CeAsSb (P4/nmm) | PBEsol | elastic stiffness coefficient c44: 34.48 GPa | Voigt-Reuss-Hill Poisson ratio ν_VRH: 0.266 | longitudinal wave velocity of the polycrystalline aggregate: 4.258 km s⁻¹ | vt (polycrystal): 2.406 km s⁻¹ | θD from the mean sound velocity: 274.5 K
Ru2Ir2Co (R3m, rhombohedral) | MACE-MPA-0 (machine-learned potential) | elastic stiffness coefficient c44: 147.3 GPa | Voigt-Reuss-Hill Poisson ratio ν_VRH: 0.258 | longitudinal wave velocity of the polycrystalline aggregate: 5.923 km s⁻¹ | vt (polycrystal): 3.384 km s⁻¹ | θD from the mean sound velocity: 468.1 K
InAl4As4Sb (I-4m2, tetragonal), in the GaAl4As4Sb lattice | PET-OMat-S (machine-learned potential) | elastic stiffness coefficient c44: 42.96 GPa | Voigt-Reuss-Hill Poisson ratio ν_VRH: 0.303 | longitudinal wave velocity of the polycrystalline aggregate: 5.162 km s⁻¹ | vt (polycrystal): 2.741 km s⁻¹ | θD from the mean sound velocity: 312.5 K
TiCo4Cu (F-43m, cubic), in the TiCo4Pt lattice | r2SCAN (remark: doubtful) | elastic stiffness coefficient c44: 72.84 GPa | maximum site-projected spin moment: 1.814 μ_B | Voigt-Reuss-Hill Poisson ratio ν_VRH: 0.333 | longitudinal wave velocity of the polycrystalline aggregate: 5.469 km s⁻¹ | vt (polycrystal): 2.738 km s⁻¹ | θD from the mean sound velocity: 395.7 K